GGA-PBEsol predicts that IrPTi (P6̄2m, #189) has a cell volume per atom of 13.7 Å3/atom.

PET-OMat-S (machine-learned potential) predicts that BaGePdSi₂ (Fmm2, #42) has a cell volume per atom of 21.0 Å3/atom.

SevenNet-l3i5 (machine-learned potential) predicts that AsN₂SbTi₄ (P6̄m2, #187) (remark: doubtful: it relaxed to a cell whose proportions differ from the given one's by over 8%) has a cell volume per atom of 13.9 Å3/atom.

BLYP gives HfPt₂Sc₂ (P3̄m1, #164) a cell volume per atom of 21.4 Å3/atom.